DFT results

HSEsol run on Pd5PbAs [#123] finished: electronic DOS in a window of about ±0.2 eV centered on the Fermi energy = 0.298 states/eV per atom
r²SCAN run on CaIr5 [#191] finished: atomic volume = 17.4 Å³/atom
r²SCAN run on Sc3AuIn2 [#123] finished: atomic volume = 21.4 Å³/atom
r²SCAN+D3(BJ)-ATM run on ScAgCu2F8 [#82], under biaxial strain of +1.2% in the (001) plane finished: atomic volume = 12.2 Å³/atom
PBEsol run on InB6N4P3 [Imm2] finished: calculated band gap E_g = 0.00 eV
PBEsol run on Ba2AgSbO6 [#87], +1.2% strain applied along the [001] axis (remark: doubtful: two programs disagree under PBEsol) finished: harmonic average of the effective mass of holes over crystal directions = 3.449 m_e
PBEsol+DMFT run on BaCu2O3 [#65] finished: largest long-lived d-shell local moment in the paramagnetic state = 0.785 μ_B, highest instantaneous on-site magnetic moment of the d electrons = 0.918 μ_B
HSE06 run on TaNb3Co2Si4 [C2] finished: atomic volume = 13.8 Å³/atom